Computed values

Within B2GP-PLYP-D3(BJ)//ωB97X-D3(BJ), the gas-phase dissociative ionization e⁻ + Te(OH) → Te + OH⁺ + 2 e⁻ (remark: not checked against measurements) is found to have an Eth (thermochemical, 0 K) of 15.50 eV.
Within B2GP-PLYP-D3(BJ)//ωB97X-D3(BJ), the dissociative attachment process e + PbH2 → H + PbH⁻ in the gas phase (remark: not checked against measurements) is found to have an Eth (thermochemical, 0 K) of 1.26 eV.
the gas-phase dissociative ionization e⁻ + Ga(SiMe3)Cl2 → GaCl2⁺ + SiMe3 + 2 e⁻ was studied in B2GP-PLYP-D3(BJ)//ωB97X-D3(BJ) (remark: not checked against measurements), where its Eth (thermochemical, 0 K) equals 11.28 eV.
Within CCSD(T)//ωB97X-D3(BJ), the gas-phase dissociative electron attachment e⁻ + NiMe2 → NiMe⁻ + CH3 (remark: not checked against measurements; a ground state's spin is unsure) is found to have an Eth (thermochemical, 0 K) of 1.41 eV.